Computed values

[HSE06] zircon-type hafnium silicate, Al replacing Si complexed with F replacing O, charge -1, spin 1/2, about Cs symmetry, nucleus: Hf with 7 O at 2.14 to 2.32 Å and 1 F at 2.23 Å, with the most spin (remark: hardly checked against measurements for such a metal; this charge is never the stable one; the orbital term is left out, and may be large; the isotropic part lacks core polarization): isotropic hyperfine coupling constant of ¹⁷⁷Hf = -145 MHz, axial part (A∥ − A_iso)/2 of the ¹⁷⁷Hf hyperfine tensor = -20.1 MHz